compound & symmetry & system & method & result \\
\hline
(0001) hexagonal Ca1 Cu2 La1 Si3 Sr1 Zn1 surface & P63mc & - & r2SCAN meta-GGA & γ_surf 1.1 J m⁻² \\
tetragonal Ir4 Re1 & I4/m & - & r2SCAN meta-GGA & shear modulus G 235 GPa; modulus of elasticity in tension 584 GPa \\
hexagonal C7 Hf4 Mo4 N1 & P63mc & - & r2SCAN meta-GGA & total magnetic moment per atom 0.0 μ_B/atom \\
Ag6BiO8(CO3) & Cc & - & r2SCAN meta-GGA & V/N 13 A^3/atom \\
trigonal Au17 B6 Pt27 Zr1 & P3m1 & - & DFT-LDA & shear modulus G 52 GPa; modulus of elasticity in tension 146 GPa \\
cubic Li1 Ni2 Sb1 & Fm-3m & - & HSEsol & formation energy per atom -0.4 eV per atom \\
(20-21) hexagonal Cr1 Si1 Tb1 surface & P-62m & - & r2SCAN meta-GGA & γ_surf 1.5 J m⁻² \\
(112) tetragonal Ni2 Si2 Sm1 surface & I4/mmm & spin-unpolarized & r2SCAN meta-GGA & work function Φ 4.2 eV \\
cubic Mg7 Pb1 S8 & F-43m & - & HSE06 hybrid DFT & computed fundamental gap including spin–orbit effects 1.97 eV; calculated density 2.72 g cm⁻³; ΔE vs. competing phases 94 meV per atom \\
monoclinic Cu1 Mn1 S2 & Cm & - & r2SCAN meta-GGA & calculated density 4.42 g cm⁻³; ΔE vs. competing phases 0 meV per atom; energy of cohesion 3.97 eV per atom; total DOS at the Fermi energy 0.23 per eV per atom \\
orthorhombic C3 Mo1 Ta1 Ti1 & Cmcm & - & r2SCAN meta-GGA & incompressibility 323 GPa \\
tetragonal Mg1 Pt6 U1 & P4/mmm & - & r2SCAN meta-GGA & total magnetic moment per atom 0.0 μ_B/atom \\